Calculated properties

Q: What does r2SCAN+rVV10 give for C11H18N2O2 (P-1, #2)?
A: The average atomic basin volume of carbon from Bader analysis is 7.6 Å3, the average atomic basin volume of hydrogen from Bader analysis is 6.3 Å3, the average atomic basin volume of oxygen from Bader analysis is 17.3 Å3 and the average atomic basin volume of nitrogen from Bader analysis is 13.4 Å3.

Q: What does r²SCAN give for InPt7Si2 (I4/mmm, #139)?
A: The average atomic basin volume of platinum from Bader analysis is 18.5 Å3, the average atomic basin volume of indium from Bader analysis is 13.1 Å3 and the average atomic basin volume of silicon from Bader analysis is 7.2 Å3.

Task: estimate the r²SCAN result for beta-pentalithium aluminate.
Answer: average atomic basin volume of lithium from Bader analysis 3.0 Å3, average atomic basin volume of aluminum from Bader analysis 3.5 Å3 and average atomic basin volume of oxygen from Bader analysis 18.4 Å3

Q: What does r²SCAN give for GaMg7 (P-6m2, #187)?
A: The average atomic basin volume of magnesium from Bader analysis is 12.1 Å3 and the average atomic basin volume of gallium from Bader analysis is 46.1 Å3.

Q: What does r²SCAN give for Cu2Sc5Te (I4/mcm, #140)?
A: The average atomic basin volume of scandium from Bader analysis is 13.7 Å3, the average atomic basin volume of copper from Bader analysis is 27.4 Å3 and the average atomic basin volume of tellurium from Bader analysis is 37.5 Å3.

Task: estimate the r²SCAN result for ordered CuGaTe0.5S1.5 (C2, #5).
Answer: average atomic basin volume of copper from Bader analysis 14.5 Å3, average atomic basin volume of gallium from Bader analysis 13.8 Å3, average atomic basin volume of tellurium from Bader analysis 33.7 Å3 and average atomic basin volume of sulfur from Bader analysis 24.7 Å3

Q: What does r2SCAN+rVV10 give for SiH (P-3m1, #164)?
A: The average atomic basin volume of silicon from Bader analysis is 18.5 Å3 and the average atomic basin volume of hydrogen from Bader analysis is 13.3 Å3.

Task: estimate the r²SCAN result for Pt2PdCo (R-3m, #166).
Answer: average atomic basin volume of cobalt from Bader analysis 10.4 Å3, average atomic basin volume of palladium from Bader analysis 14.4 Å3 and average atomic basin volume of platinum from Bader analysis 16.1 Å3

Q: What does r²SCAN give for RhFeLa2Si2 (P-4m2, #115)?
A: The average atomic basin volume of lanthanum from Bader analysis is 25.3 Å3, the average atomic basin volume of iron from Bader analysis is 13.5 Å3, the average atomic basin volume of rhodium from Bader analysis is 19.1 Å3 and the average atomic basin volume of silicon from Bader analysis is 21.5 Å3.

Task: estimate the r²SCAN result for PtRhZrMg (F-43m, #216).
Answer: average atomic basin volume of magnesium from Bader analysis 5.3 Å3, average atomic basin volume of zirconium from Bader analysis 12.7 Å3, average atomic basin volume of rhodium from Bader analysis 22.6 Å3 and average atomic basin volume of platinum from Bader analysis 26.3 Å3

Q: What does r²SCAN give for AlNiFeMn (F-43m, #216)?
A: The average atomic basin volume of manganese from Bader analysis is 10.9 Å3, the average atomic basin volume of iron from Bader analysis is 14.9 Å3, the average atomic basin volume of nickel from Bader analysis is 15.2 Å3 and the average atomic basin volume of aluminum from Bader analysis is 6.2 Å3.

Task: estimate the r²SCAN result for PdRh3Si2 (Pmc2_1, #26).
Answer: average atomic basin volume of rhodium from Bader analysis 15.6 Å3, average atomic basin volume of palladium from Bader analysis 15.2 Å3 and average atomic basin volume of silicon from Bader analysis 9.4 Å3

Q: What does r²SCAN give for AlGa2Pt5 (Pbam, #55)?
A: The average atomic basin volume of platinum from Bader analysis is 18.6 Å3, the average atomic basin volume of gallium from Bader analysis is 10.4 Å3 and the average atomic basin volume of aluminum from Bader analysis is 4.6 Å3.

Q: What does r²SCAN give for Al4AgLa5 (P4/mmm, #123)?
A: The average atomic basin volume of lanthanum from Bader analysis is 25.5 Å3, the average atomic basin volume of silver from Bader analysis is 30.3 Å3 and the average atomic basin volume of aluminum from Bader analysis is 29.9 Å3.

Q: What does r²SCAN give for Pd4Sr4Si3 (C2/c, #15)?
A: The average atomic basin volume of strontium from Bader analysis is 19.2 Å3, the average atomic basin volume of palladium from Bader analysis is 25.5 Å3 and the average atomic basin volume of silicon from Bader analysis is 23.0 Å3.

Task: estimate the r2SCAN+U result for NbPuBa2O6 (C2/m, #12).
Answer: average atomic basin volume of barium from Bader analysis 23.3 Å3, average atomic basin volume of plutonium from Bader analysis 17.3 Å3, average atomic basin volume of niobium from Bader analysis 8.9 Å3 and average atomic basin volume of oxygen from Bader analysis 14.1 Å3

Task: estimate the r²SCAN result for ordered K0.5Na1.5SeO3 (P-3, #147).
Answer: average atomic basin volume of potassium from Bader analysis 19.0 Å3, average atomic basin volume of sodium from Bader analysis 8.7 Å3, average atomic basin volume of selenium from Bader analysis 18.4 Å3 and average atomic basin volume of oxygen from Bader analysis 17.7 Å3

Task: estimate the r2SCAN+U result for CoNiMgF6 (P-31c, #163).
Answer: average atomic basin volume of magnesium from Bader analysis 4.4 Å3, average atomic basin volume of nickel from Bader analysis 9.0 Å3, average atomic basin volume of cobalt from Bader analysis 9.1 Å3 and average atomic basin volume of fluorine from Bader analysis 12.7 Å3

Task: estimate the r2SCAN+rVV10 result for BaAg2CrSe4 (I222).
Answer: average atomic basin volume of silver from Bader analysis 21.7 Å3, average atomic basin volume of barium from Bader analysis 27.1 Å3, average atomic basin volume of chromium from Bader analysis 11.7 Å3 and average atomic basin volume of selenium from Bader analysis 31.1 Å3

Q: What does r²SCAN give for SnPd2Ca2 (Immm, #71)?
A: The average atomic basin volume of calcium from Bader analysis is 14.5 Å3, the average atomic basin volume of palladium from Bader analysis is 27.0 Å3 and the average atomic basin volume of tin from Bader analysis is 31.2 Å3.

Task: estimate the r²SCAN result for Au3Cu3Mn (P6_3/m, #176).
Answer: average atomic basin volume of manganese from Bader analysis 11.6 Å3, average atomic basin volume of copper from Bader analysis 12.3 Å3 and average atomic basin volume of gold from Bader analysis 18.5 Å3

Q: What does r2SCAN+rVV10 give for Au2BaSiTe4 (I222, #23)?
A: The average atomic basin volume of barium from Bader analysis is 29.9 Å3, the average atomic basin volume of gold from Bader analysis is 28.5 Å3, the average atomic basin volume of silicon from Bader analysis is 16.0 Å3 and the average atomic basin volume of tellurium from Bader analysis is 38.9 Å3.

Task: estimate the r²SCAN result for Ba3MgSb2O9 (P63/mmc).
Answer: average atomic basin volume of barium from Bader analysis 22.6 Å3, average atomic basin volume of magnesium from Bader analysis 4.7 Å3, average atomic basin volume of antimony from Bader analysis 8.8 Å3 and average atomic basin volume of oxygen from Bader analysis 13.9 Å3

Q: What does r2SCAN+rVV10 give for LiCu5Br12 (C2/m)?
A: The average atomic basin volume of lithium from Bader analysis is 3.7 Å3, the average atomic basin volume of copper from Bader analysis is 12.0 Å3 and the average atomic basin volume of bromine from Bader analysis is 32.2 Å3.